Benchmark for CrO2H (Pnnm)

Density. Calculations give 4.62 g/cm³ with r2SCAN and 4.53 g/cm³ with PBE. In the lab it is 4.574 g/cm³ (guyanaite, calculated from X-ray cell).